Tl4SbPBi2 (I-4), on the lattice of In4SbPBi2 / r²SCAN / mean nearest-neighbour (NN) spacing 2.704 angstrom / mean bond length between the Tl site and its 4 nearest neighbours 2.813 angstrom
VRu2Si (P4/mmm) / PET-MAD-S 1.6 (machine-learned potential) (remark: without LO-TO splitting) / highest optical phonon frequency at Γ 402 cm^-1
Cd6MgSe3Te4 (R3m) / r²SCAN / lowest Γ-point phonon frequency excluding acoustic modes (imaginary reported as negative) 17.60 cm^-1
Ga9NAs8 (P31m), +2.4% biaxial strain in the (10-10) plane, other dimensions held / GGA-PBEsol (remark: doubtful: differences from other cells or methods may come from unequal k-meshes, smearings or other settings) / lowest Γ-point phonon frequency excluding acoustic modes (imaginary reported as negative) 55.63 cm^-1
L21 MnPd2In / LAK / formation energy per atom -0.53 eV atom⁻¹
SrRuTeO6 (P312) / BEEF-vdW / C44 36.04 GPa / largest local magnetic moment (spin contribution) 1.473 μ_B / Poisson's ratio νH in the Hill approximation 0.298 / speed of sound (longitudinal, polycrystalline) 5.349 km s⁻¹ / vt (polycrystal) 2.870 km s⁻¹ / ΘD (elastic) 388.9 K
CaHgAsCl (R-3m) / DFT-LDA / average volume per atom 22.8 Å^3/atom
ordered Ba0.5Sr0.5MgSi0.75Ge0.25 (I4mm) / PET-OMAD-S (machine-learned potential) / average volume per atom 26.4 Å^3/atom
LiBSnO4 (I-4) / HSE / average volume per atom 11.1 Å^3/atom
β-TaNO (P2_1/c), -1% isotropic strain within the (001) plane / HSE / computed Eg 3.03 eV [expt.: unstrained TaNO (P21/c): band gap 2.5 eV]
Hf2VCN2 (Imm2), on the lattice of Hf2TiCN2 / GGA-PBEsol / mean nearest-neighbour (NN) spacing 2.171 angstrom / mean bond length between the V site and its 6 nearest neighbours 2.211 angstrom
Cu3Ni (R-3m) / r²SCAN (remark: without LO-TO splitting) / highest optical phonon frequency at Γ 276 cm^-1
AlIrF6 (R-3) / mBEEF / average volume per atom 11.6 Å^3/atom
Be2CuScTe4 (I-42m) / GAM (remark: doubtful: it includes the strain energy of another functional's geometry) / formation energy per atom -0.03 eV atom⁻¹
RuWO5 (I4mm) / DFT-LDA / total magnetic moment per atom 0.00 μB/atom
CaMg2Ag2 (I4/mmm), +2% biaxial strain in the (100) plane, other dimensions held / r²SCAN / mean nearest-neighbour (NN) spacing 2.908 angstrom / shortest Ag–neighbor distance in the first coordination shell 2.750 angstrom / longest Ag–neighbour distance in the first coordination sphere 2.843 angstrom